## film of cubic NaBr(100) on tetragonal FeGa3(001)
r2SCAN+rVV10 with HSE06 band edges results
VBO (NaBr relative to FeGa3): -2.89 eV
CBO (NaBr relative to FeGa3): 1.52 eV

## film of triclinic Te3SeO8(001) on rhombohedral YOF(0001)
r2SCAN+rVV10 with HSE06 band edges results
VBO (Te3SeO8 relative to YOF): 0.41 eV
CBO (Te3SeO8 relative to YOF): -2.33 eV

## film of cubic BeTe(110) on rhombohedral CuInO2(11-20)
r2SCAN+rVV10 with HSE06 band edges results
VBO (BeTe relative to CuInO2): 0.71 eV
CBO (BeTe relative to CuInO2): 1.41 eV

## film of tetragonal CuGaSe2(101) on tetragonal AgGaS2(101)
hybrid DFT (HSE06) results
remark: not checked against measurements
VBO (CuGaSe2 relative to AgGaS2): 0.91 eV
CBO (CuGaSe2 relative to AgGaS2): 0.01 eV